When the reaction Cr(CH3COO)* + CH3COOH(g) → Cr(CH3COO)2* + H* (on O) at a top Cr atom (originally bonded to 5 O) on bare Cr2O3(01-12) (1.32 nm² cell) is calculated with ωB97M-V//r2SCAN+rVV10 (remark: not checked against measurements; a state may be metastable), the reaction energy of the ligand's uptake is -2.31 eV.
When the reaction NiCp2* → Ni(Cp)* + (Cp)* on Ni/Si-terminated NiSi(111) precovered with 2.6 H per nm² (1.54 nm² cell) is calculated with harmonic transition-state theory on rev-vdW-DF2 (remark: this method missed its lab check on clean surfaces' barriers; any barrier to entering the layer is left out; DFT didn't follow the whole path; may be too fast, as any rise to the separated fragments isn't counted), the log10 of the reaction probability per collision from the gas (300 °C, if the layer doesn't block it) is -5.2.
We ran HSE06 (partly with r2SCAN force constants) + T-matrix and Boltzmann transport on Cu_Zn in zincite (ZnO) (defect conc. 1E20/cm3, q = +1, 2 unpaired e⁻, directional avg., excl. free-carrier scattering) (remark: the same calculation in r2SCAN missed its lab check on dopants that give free carriers; leaves out scattering by the defect's spin or reorientation; the change in the bonds probably reaches beyond the atoms calculated; from a small supercell, whose images affect the defect strongly) and found that its lattice thermal conductivity at 300 K (with only the defect's mass change) is 54.1 W/(m K).
We ran RPBE//rev-vdW-DF2 on SiFI2(a) → SiI2(a) + F(a) on Ti5Si3(0001)-Si/Ti (remark: the program warned about an electronic state; the saddle has no imaginary mode on a rigid slab; the barrier may be too low, as DFT didn't follow the whole path) and found that its activation barrier from the adsorbed reactant is 0.68 eV.
We ran DD-r2SCAN on the Zn_Cu-H_i complex in cuprite Cu2O (ground-state structure at each charge state q) (remark: not checked against measurements) and found that its relaxation volume (charge -1, Fermi level at the valence band top) is -5.3 Å³ and its relaxation volume (charge -1, Fermi level at the conduction band bottom) is -8.7 Å³.
When the (111) facet of ZnTe (F-43m, no. 216) (Te atom 0.08 Å beneath the outermost atom on one side of a stepped slab, thickness 21.2 Å, in-plane cell 8.65 Å × 8.65 Å, cell angle 60°) is calculated with r2SCAN (remark: may depend on the slab's thickness), the Bader charge is -0.63 e and the shortest Te-Zn distance is 2.676 Å.
We ran HSE06 on r2SCAN geometries on a Ga atom (bonded to 5 O at 1.85 to 2.02 Å) in amorphous In-Ga-Zn oxide (In:Ga:Zn = 2:3:1) (defect-free, quenched sample 8) (remark: such values missed their lab check; a learned potential made the glass) and found that its quadrupole coupling C_Q of ⁷¹Ga is -14.1 MHz.
We ran r2SCAN on an O vacancy with 2 N in place of 2 O beside it near the interface of amorphous HfO2 on amorphous SiO2 (0.3 Å into the a-HfO2 from interface 1) (remark: one site in one model; includes a wider rearrangement of the stack; the same calculation in HSE06 missed its lab check) and found that its transition level above valence band of amorphous HfO2 (0/-2) is 3.81 eV.
We ran PBEsol on HSE06 geometries on the P_Si-Sc_Si complex in 4H-SiC (4H polytype, charge +1, spin 1/2, on the quasi-cubic site of Si and the quasi-cubic site of Si, about C1 symmetry, nucleus: Si with 4 C at 1.86 to 1.88 Å, 1.86 Å from the atom with the most spin) and found that its net spin on the atom (in its Voronoi cell) is 0.005 electrons.
We ran HSE06 on the Si_Zr-Si_Zr complex in monoclinic ZrO2 (P21/c, no. 14) (charge -1, spin 1/2, about C1 symmetry, nucleus: Zr with 7 O at 2.03 to 2.31 Å, 5.79 Å from the atom with the most spin) (remark: hardly checked against measurements for such a metal; this charge is never the stable one; much of the isotropic part may be the PAW potential's error; the isotropic part is numerically unsure by about 3 MHz; the orbital term is left out, and may be large; the isotropic part lacks core polarization) and found that its principal ⁹¹Zr hyperfine value (smallest in size) is -7.87 MHz, its principal ⁹¹Zr hyperfine value (middle in size) is -9.29 MHz and its principal ⁹¹Zr hyperfine value (largest in size) is -9.85 MHz.
When Ca on Ga's site in wurtzite GaN (P63mc) (charge 0, spin 1/2, about Cs symmetry, nucleus: Ga with 4 N at 1.93 to 1.95 Å, 3.38 Å from the atom with the most spin) is calculated with HSE06 (remark: the isotropic part lacks core polarization), the principal ⁶⁹Ga hyperfine value (smallest in size) is -10.2 MHz, the principal ⁶⁹Ga hyperfine value (middle in size) is -11.6 MHz and the principal ⁶⁹Ga hyperfine value (largest in size) is -12.0 MHz.
We ran ωB97M-V//ωB97X-D3(BJ) on the gas-phase protolysis SiHI2CH3 + HI → SiHI3 + CH4 and found that its reaction enthalpy at 298 K is -60.7 kJ/mol, its Gibbs energy of reaction at 100 °C and 1 bar is -53.7 kJ/mol, its Gibbs energy of reaction at 200 °C and 1 bar is -51.2 kJ/mol, its Gibbs energy of reaction at 300 °C and 1 bar is -48.4 kJ/mol and its Gibbs energy of reaction at 400 °C and 1 bar is -45.4 kJ/mol.
When the reaction Al(CH2CHCH2)(N(CH3)2)* → Al(N(CH3)2)* + CH2CHCH2* on Al-terminated Ni2Al3(10-11) is calculated with optB88-vdW//rev-vdW-DF2 (remark: this method puts whole depositions too far uphill), the reaction energy (each species adsorbed separately) is 0.07 eV.
We ran r2SCAN on the recoil ejection of H from the surface of Si(110) with H beyond one per top Si atom, the excess being 9.6 per nm² (topmost H, bonded to 1 surface Si atom, initial velocity along the outward normal, 1.25 nm² supercell, T = 0 K) (remark: this method missed its lab check on differences between elements' cohesive energies) and found that its frozen-atom removal energy (to take neutral H far away with every atom frozen) is 3.72 eV.
We ran ωB97X-D3(BJ) on an intermediate of the gas-phase oxidative addition Ir(C2H4)(acac) + CH4 → IrH(C2H4)(acac)(CH3) (singlet, with both the old and the new bonds; acac: acetylacetonate) and found that its C-H distance (bond that the reaction breaks) is 1.18 Å, its C-H Mayer bond order (bond that the reaction breaks) is 0.72, its Ir-C distance (bond that the reaction forms) is 2.35 Å, its Ir-C Mayer bond order (bond that the reaction forms) is 0.34, its Ir-H distance (bond that the reaction forms) is 1.75 Å and its Ir-H Mayer bond order (bond that the reaction forms) is 0.32.
When the F_S-H_i complex in molybdenite (MoS2) (P63/mmc, no. 194) (2H polytype, at the measured lattice, charge -1, Cs symmetry, local vibrational mode: the 2nd highest of 4) is calculated with r2SCAN, the isotope shift of the harmonic wavenumber (D in place of the defect's H) is -319.3 cm-1 and the harmonic H/D wavenumber ratio (D in place of the defect's H) is 1.399.
We ran ωB97M-V//ωB97X-D3(BJ) on gaseous Sc(OH)(OiPr) (name: hydroxo(isopropoxo)scandium) (remark: not checked against measurements) and found that its adiabatic electron affinity is 0.67 eV.
When the recoil ejection of W from the surface of (110)-oriented tungsten with 4.7 × 10¹⁴ oxygen atoms/cm² added to its bare surface (W launched straight out along the surface normal, 10×W-W + 2×W-O bonds, 1.15 Å under the highest atom, A = 0.85 nm², T = 0 K) is calculated with RPBE on r2SCAN geometries (remark: the same calculation in r2SCAN missed its lab check on differences between elements' cohesive energies; the free atom's calculated spin isn't the real one's), the frozen-atom removal energy (to take neutral W far away with every atom frozen) is 10.00 eV.
We ran rev-vdW-DF2 on r2SCAN+rVV10 geometries on lone Ni adatom on a suspended h-BN sheet, one layer thick, with a tetravacancy of one N and its three neighbours, its 6 edge atoms each saturated with one H (remark: not checked against measurements; assumes that the spin changes freely) and found that its barrier to pass through the sheet from where it lands is 0.09 eV.
When the Ge_Si-Vac_Si complex in α-quartz SiO2 (P3221, no. 154) (ground-state structure at each charge state q) is calculated with HSE06 (remark: depends on the cell's size; not checked against measurements), the lowest principal value of the elastic dipole (positive if it expands the crystal) (charge 0) is -21.4 eV, the middle principal value of the elastic dipole (positive if it expands the crystal) (charge 0) is 1.7 eV and the highest principal value of the elastic dipole (positive if it expands the crystal) (charge 0) is 11.8 eV.
When an In atom (with a share of the trapped electrons; neighbours O at 2.10, 2.15 and 2.34 Å; nearest metal In at 2.91 Å; 3.73 Å from the defect) at interstitial H (charge -1; as a hydroxyl; nearest metals Zn at 2.4 Å, In at 2.5 Å, Zn at 2.6 Å, In at 2.7 Å and Zn at 2.7 Å) in amorphous oxide of In and Zn in the atomic ratio 1:2 is calculated with LAK ΔSCF on r2SCAN geometries (remark: not checked against measurements; a learned potential made the glass; it may ionize in a larger cell; metals trap two of the electrons, and in HSE06 such forms are almost never as stable as charge +1; without the cell's charged background, about 0.2 eV higher per unit of positive charge), the core-level In 3d binding-energy shift (relative to its element's mean in the defect-free film) is -0.32 eV.
When S migration by the vacancy mechanism in C (Fd-3m) (path: the lowest for long-range travel, on C's site, paired with a vacancy of C, charge 0) is calculated with PBEsol, the migration barrier is 7.64 eV.
When F_i in Co (P63/mmc, no. 194) (FM, other low-energy site, F–Co CN = 4, distance to nearest ideal Co site = 1.49 Å) is calculated with RPBE, the Bader charge of F is -0.72 e, the Bader volume of F is 7.7 Å³, the magnetic moment of F is 0.11 μB and the change in total magnetic moment from the perfect crystal is 0.4 μB.
We ran DLPNO-CCSD(T)/CBS//B3LYP-D4 plus ωB97M-V/SMD solvation on the solution reaction H2O + Si(OH)3(Ge(SiH3)3) → Si(OH)4 + GeH(SiH3)3 (solvent: water) (purely implicit solvation in pure water, undissociated molecules at 1 M) (remark: checked against only a few measurements) and found that its Gibbs energy of reaction at 25 °C is -97.7 kJ/mol.
When a free-standing (110) film of 6 cation layers cut from tetragonal (P42/nmc) Hf0.5Zr0.5O2 (indexed on a 3.6 × 3.6 × 5.2 Å cell, Hf and Zr in alternate planes, with 1 × (3 O replaced by 2 N) on each face per 26 Å² cell) is calculated with one-shot HSE06 on r2SCAN+rVV10 orbitals and geometries (remark: not checked against measurements; the bare film is only metastable; it may have no barrier to the lower form; only metastable), the energy change from the bare film (per 3 O replaced by 2 N, taking up NH3 and giving off H2O, negative if favorable) is 4.634 eV and the change in ionisation energy from the bare film (from the bulk band edge, mean of both faces) is -0.59 eV.
We ran RPBE on r2SCAN+rVV10 geometries on a zero-bias junction of FE HfO2(001) (Pca2_1) with Zr-terminated ZrN(111) on both sides (d = 8 cation planes, B1-phase ZrN strained to be commensurate with the film, one domain, abrupt junctions, P referred to the cubic fluorite parent phase) (remark: not checked against measurements; the electrode is strained by up to 6.9%) and found that its out-of-plane electric field in the film (negative if it opposes the polarization) is -2.4 MV/cm.
When Ir on Ga's site in β-Ga2O3 (C2/m) (charge 0, on the Ga site with 6 O at 1.94 to 2.07 Å, atom: Ga with 6 O at 1.93 to 2.06 Å, 3.1 Å from the defect) is calculated with PBEsol ΔSCF on r2SCAN geometries (remark: such values missed their lab check, which had only other elements), the core-level Ga 2p binding-energy shift (relative to the same site in the perfect crystal) is -0.15 eV and the core-level Ga 2p binding-energy shift (relative to the mean over Ga's sites in the perfect crystal) is -0.21 eV.
When a bilayer of H-MoSTe (Te-Mo-S from the bottom) on H-MoSTe (S-Mo-Te from the bottom) in AbA CbC stacking (anion positions in capital letters, lowest atomic plane first) is calculated with optB86b-vdW (remark: not checked against measurements), the calculated band gap is 0.97 eV.
When a surface Ti atom (bonded to 6 O; 1.5 Å below the adsorbate-free surface's top heavy atom; Ti-O 1.81 to 2.16 Å) beside intact adsorbed ZrCl4 on hydroxylated anatase TiO2 (001) facet with 4.7 singly coordinated OH groups per nm² (adsorbed at an areal density of 0.78/nm²) is calculated with r2SCAN ΔSCF on r2SCAN+rVV10 geometries (remark: its lab check passed, but had no case like this; the real surface's full reconstruction is left out; its calibration, in a metal, may not carry over; less sure, as electrons probably drifted into a level that the hole pulls down; less sure for a transition metal in a compound), the core-level Ti 2p3/2 binding energy (from the vacuum level of the adsorbate-free surface, calibrated to one measured line) is 463.22 eV.
When gaseous GaMe2(NiPr2) (name: (diisopropylamido)dimethylgallium) is calculated with binary-encounter-Bethe (BEB) theory on G0W0 levels//ωB97X-D3(BJ) (remark: not checked against measurements), the total electron-impact ionization cross section at 8 eV is 0.0140 Å², the total electron-impact ionization cross section at 10 eV is 0.405 Å², the total electron-impact ionization cross section at 12 eV is 1.23 Å², the total electron-impact ionization cross section at 15 eV is 4.19 Å², the total electron-impact ionization cross section at 20 eV is 11.1 Å² and the total electron-impact ionization cross section at 30 eV is 20.8 Å².
When a neutral P atom on As's site in InAs(110) surface without adsorbates (lateral cell area of 1.57 nm²) is calculated with r2SCAN+rVV10, the mean length of the P atom's bonds to the host (in the top atomic layer) is 2.54 Å, the mean length of the P atom's bonds to the host (in the second atomic layer) is 2.57 Å, the mean length of the P atom's bonds to the host (in the third atomic layer) is 2.58 Å, the mean length of the P atom's bonds to the host (in the fourth atomic layer) is 2.56 Å and the mean length of the P atom's bonds to the host (in the sixth atomic layer) is 2.56 Å.
We ran PBE0-D3(BJ)/SMD//B3LYP-D4 on the combined attack of HF(aq) and H3O⁺(aq) that cleaves the Si–N bond in silicon nitride modeled as the cluster Si(OH)3-NHSi(NH2)3 (microsolvated by 3 additional H2O, c(preassociated etchant) = 1 mol/L, associative path) (remark: this method missed its lab check; ωB97M-V's Si-N barriers are far below those from measured etch rates) and found that its Gibbs energy barrier at 25 °C (largest rise from the reactants or any minimum reached first) is 42.1 kJ/mol and its log10 of the Eyring rate per bond in s⁻¹ (25 °C, 1 mol/L of preassociated etchant) is 5.4.